the gas-phase reaction Zn(NMe2)2 → ZnH(NMe2) + MeN=CH2 was studied in PBE0-D3(BJ) (remark: not checked against measurements), where its heat of reaction at 298 K (ΔH, negative if exothermic) equals 102.3 kJ/mol and its reaction entropy at 298 K and 1 bar equals 167 J/(mol K).

Within LAK on r²SCAN geometries, an In atom (bonded to 5 O and 1 H; to 6 O without the defect; 2.02 Å from the defect) at an O vacancy holding two H (charge 0; as two H on metals; the missing O was bonded to 2 In and 2 Zn; nearest metals Zn at 2.0 Å, In at 2.1 Å, In at 2.2 Å, Zn at 2.5 Å and Zn at 3.4 Å) in amorphous In-Ga-Zn oxide (In:Ga:Zn = 2:1:1) (remark: such values missed their lab check, which had only other elements; a learned potential made the glass) is found to have an indium-115 quadrupolar coupling C_Q of -105 MHz.

Within rev-vdW-DF2, BH overlayer on Cu(111) (simulation cell of 0.9 nm² in the surface plane) is found to have an E_form per adsorbate (mean, 1.1 nm⁻², reference states BH3(g), H2(g)) of -0.30 eV, an E_form per adsorbate (mean, 6.7 nm⁻², reference states BH3(g), H2(g)) of -1.05 eV, an E_form per adsorbate (mean, 11.1 nm⁻², reference states BH3(g), H2(g)) of -1.06 eV, an E_form per adsorbate (mean, 15.5 nm⁻², reference states BH3(g), H2(g)) of -0.99 eV and an E_form per adsorbate (mean, 18.9 nm⁻², reference states BH3(g), H2(g)) of -0.95 eV.

the gas-phase dissociative electron attachment e⁻ + C2F3I → C2F3 + I⁻ (parent molecule: trifluoroiodoethylene) was studied in PBE0-D3(BJ)//ωB97X-D3(BJ) (remark: not checked against measurements), where its 0 K thermochemical limit for the reaction equals -0.10 eV.

the Σ9 (552)/(-1-12)[1-10] asymmetric tilt grain boundary in CsCl-type RhAl was studied in DFT-PBEsol (remark: not checked against measurements), where its grain-boundary energy, γ_GB equals 1.643 J m⁻².

Within PBEsol on r²SCAN geometries, the intrinsic I_2 fault on the (0001) plane in AlN (space group No. 186) (supercell of reduced length) (remark: the same calculation in r2SCAN missed its lab check on alloys) is found to have a planar fault energy of 190 mJ/m².

A nitrogen atom occupying an oxygen lattice site in β-Ga2O3 (charge +2, spin 1/2, on the O site with 3 Ga at a mean 1.91 Å, about C1 symmetry, nucleus: Ga with 4 O at 1.79 to 1.96 Å, 2.8 Å from the atom with the most spin) was studied in r²SCAN on HSE06 geometries (remark: the isotropic part lacks core polarization; in a test radical the isotropic part was over 25% off the all-electron value), where its isotropic hyperfine parameter a(⁶⁹Ga) equals -16.3 MHz and its b(⁶⁹Ga) (axial hf term, A∥ = a + 2b) equals 1.09 MHz.

An O atom (bonded to 4 Zn; 3.39 Å from the defect) at an O vacancy (charge +2; the missing O was bonded to 2 In and 2 Zn; nearest metals In at 2.1 Å, Zn at 2.6 Å, Zn at 2.6 Å, In at 2.7 Å and Zn at 3.2 Å) in amorphous In-Zn oxide (In:Zn = 1:3) was studied in LAK on r²SCAN geometries (remark: such values missed their lab check; a learned potential made the glass; includes a lasting rearrangement of the glass), where its ¹⁷O C_Q equals 3.86 MHz.

Within LAK on r²SCAN geometries, an O atom (bonded to 1 In and 2 Ga; 2.55 Å from the defect) at an O vacancy (charge 0; the missing O was bonded to 2 Ga and 2 Zn; nearest metals Ga at 1.2 Å, Zn at 1.8 Å, Zn at 1.9 Å, Ga at 2.6 Å and Ga at 2.9 Å) in a-InGaZnO4 at a low density of 5.53 g/cm³ (remark: such values missed their lab check; a learned potential made the glass) is found to have a ¹⁷O C_Q of 4.72 MHz.

the reaction Mo((CH3)3CN)(N(CH3)2)* → Mo(N(CH3)2)* + (CH3)3CN* on Si-terminated Mo3Si(110) was studied in harmonic transition-state theory on rev-vdW-DF2 (remark: this method missed its lab check on barriers; the barrier may be too low, as DFT didn't follow the whole path), where its log10 of the forward rate constant in s⁻¹ at 200 °C equals 2.7, its log10 of the forward rate constant in s⁻¹ at 300 °C equals 4.6, its log10 of the forward rate constant in s⁻¹ at 400 °C equals 6.0 and its 300 °C reverse rate constant per site at unit coverages, log10(k/s⁻¹) equals 7.2.

Within DFT-r2SCAN, a Ga atom (with a share of the trapped electrons; neighbours O at 1.88, 1.88 and 1.90 Å; nearest metal In at 2.77 Å; 1.32 Å from the defect) at an O vacancy (charge 0; the missing O was bonded to 2 In, 1 Ga and 1 Zn; nearest metals Ga at 1.3 Å, In at 2.0 Å, In at 2.4 Å, Zn at 2.5 Å and In at 3.5 Å) in a-In–Ga–Zn–O with cation ratio In:Ga:Zn = 4:1:1 (remark: a learned potential made the glass) is found to have a change in s-orbital occupation in the atomic sphere relative to the same atom in the defect-free structure of 0.12.

F-adsorbed NiSi(010) (0.9 atoms/nm² on the bare surface, Pnma setting with b shortest) (lateral cell area of 1.13 nm²) was studied in r²SCAN+rVV10 (remark: a rebuilt layer, which a real surface needn't reach; the starting surface has a lower form), where its mean Bader charge before modification of surface Si bonded to 1 F of the added atoms equals 0.30 e, its avg. Bader partial charge, surface Si carrying 1 added F, after modification equals 1.06 e, its mean Si–Ni back-bond length before modification, for back bonds that stay intact, surface Si bonded to 1 of the added F equals 2.386 Å and its avg. Si-Ni back bond length, modified surface, intact bonds, surface Si with 1 added F equals 2.372 Å.